Computed values

Q: What does harmonic transition-state theory on RPBE//rev-vdW-DF2 give for the formation of CH3CH(CH3)CH3* and RuCl(CO)3* from Ru(CH3CH(CH2)CH3)Cl(CO)3* and H* on the Al/Ru-terminated (110) facet of RuAl (remark: a much lower path may exist)?
A: The log10(k_rev/s⁻¹) at 300 °C, per site at unit coverages is -2.5.

Q: What does harmonic transition-state theory on rev-vdW-DF2 give for the dissociation step O2(a) → 2 O(a) over Ir(211) with an acac surface density of 1.6 nm⁻² (1.82 nm² cell, acac: acetylacetonate) (remark: this method missed its lab check on clean surfaces' barriers; the layer has a lower arrangement that the search missed; the search may have missed a lower arrangement of the layer; no saddle was found on the path; may be too fast, as any rise to the separated fragments isn't counted)?
A: The log10(k_rev/s⁻¹) at 300 °C, per site at unit coverages is -9.8.

Q: What does harmonic transition-state theory on r²SCAN+rVV10//rev-vdW-DF2 give for the reaction SiH3N(C(CH3)(NCH(CH3)2))(CH(CH3)2)* → SiH2N(C(CH3)(NCH(CH3)2))(CH(CH3)2)* + H* on Ni/Si-terminated NiSi(010) (axes b < a < c) (remark: the same calculation in rev-vdW-DF2 missed its lab check on barriers)?
A: The log10(k_rev/s⁻¹) at 300 °C, per site at unit coverages is 4.9 and the reactive sticking coefficient at 300 °C (log10) is 0.0.

Task: estimate the harmonic transition-state theory on r²SCAN+rVV10//rev-vdW-DF2 result for Cl loss from SiClF3* to give SiF3* and Cl* on the Si-terminated (112) facet of tetragonal-phase WSi2 already carrying 9.6 F adatoms per nm² (1.24 nm² of surface per periodic cell) (remark: the same calculation in rev-vdW-DF2 missed its lab check on clean surfaces' barriers; the surface itself rearranges; the layer rearranges into a higher form than its reference, and a lower one may exist; an adsorbed state may be short-lived; the barrier may be too high, as the path starts above the reactants' lowest state; may include a further rebuilding of the surface).
Answer: log10(k_rev/s⁻¹) at 300 °C, per site at unit coverages -3.9

Task: estimate the harmonic transition-state theory on r²SCAN+rVV10//rev-vdW-DF2 result for the reaction Mo(PF3)4* → Mo(PF3)3* + PF3* on Mo/Si-terminated tetragonal MoSi2(110) (remark: the same calculation in rev-vdW-DF2 missed its lab check on barriers; a ligand is bound by another atom than usual; an earlier saddle may be higher; no saddle was found on the path).
Answer: log10(k_rev/s⁻¹) at 300 °C, per site at unit coverages -0.4

Task: estimate the harmonic transition-state theory on rev-vdW-DF2 result for the elementary reaction SiH2I2* → SiHI2* + H* on the Si-terminated (111) surface of C54-phase TiSi2 at a preadsorbed I coverage of 5.9 nm⁻² (1.36 nm² of surface per periodic cell) (remark: this method missed its lab check on clean surfaces' barriers; the surface itself rearranges; the layer rearranges into a higher form than its reference, and a lower one may exist; the layer has a lower arrangement that the search missed; only an estimate, as no saddle converged).
Answer: log10(k_rev/s⁻¹) at 300 °C, per site at unit coverages 1.5

Task: estimate the harmonic transition-state theory on rev-vdW-DF2 result for the reaction Rh(Cp)* + O* → Rh(cyclo[CCHCHCHCH])* + OH* on Rh(111) (remark: this method missed its lab check on barriers; an adsorbate's ring lies on the surface, and has nearly left its metal).
Answer: log10(k_rev/s⁻¹) at 300 °C, per site at unit coverages 2.2

Q: What does harmonic transition-state theory on rev-vdW-DF2 give for the elementary step SiH4* + Cl* ⟶ SiH3* + HCl* on Cl-precovered Mo(321) at 7.2 Cl per nm² (1.11 nm² of surface per periodic cell) (remark: this method missed its lab check on clean surfaces' barriers; the barrier may be far too high, as the path may not begin at the reactant's lowest pose; the layer rearranges into a higher form than its reference, and a lower one may exist; the path's real top is probably higher; a lower path, on which other bonds change too, may exist; only an estimate, as no saddle converged)?
A: The log10(k_rev/s⁻¹) at 300 °C, per site at unit coverages is -10.6.

Task: estimate the harmonic transition-state theory on optB88-vdW//rev-vdW-DF2 result for the reaction Ni(EtCp)2* → Ni(cyclo[C(CHCH3)CHCHCHCH])(EtCp)* + H* on Al-terminated NiAl(100) (remark: the same calculation in rev-vdW-DF2 missed its lab check on barriers; a bond is so stretched that an adsorbate may be little more than its pieces).
Answer: log10(k_rev/s⁻¹) at 300 °C, per site at unit coverages -21.9

Q: What does harmonic transition-state theory on r²SCAN+rVV10//rev-vdW-DF2 give for the reaction I2* → 2 I* on Ru/Si-terminated CsCl-type RuSi(110) (remark: the same calculation in rev-vdW-DF2 missed its lab check on barriers; no saddle, as the path falls straight to the products; a reactant or product has no intact minimum)?
A: The log10(k_rev/s⁻¹) at 300 °C, per site at unit coverages is -7.1.

Q: What does harmonic transition-state theory on rev-vdW-DF2 give for the elementary step CH3OH* + O* ⟶ CH3O* + OH* on O-precovered Ru(10-15) at 8.9 O per nm² (1.35 nm² of surface per periodic cell) (remark: this method missed its lab check on clean surfaces' barriers; the layer rearranges into a higher form than its reference, and a lower one may exist; the search may have missed a lower arrangement of the layer)?
A: The log10(k_rev/s⁻¹) at 300 °C, per site at unit coverages is 10.0.

Task: estimate the harmonic transition-state theory on RPBE//rev-vdW-DF2 result for the reaction SiH2I2* → SiHI2* + H* on Co/Si-terminated CoSi(100) precovered with 1.9 (EtCp) per nm² (1.56 nm² cell).
Answer: log10(k_rev/s⁻¹) at 300 °C, per site at unit coverages 11.3 and log10(s_r) at 300 °C, with s_r the reactive sticking coefficient without blocking by the layer 0.0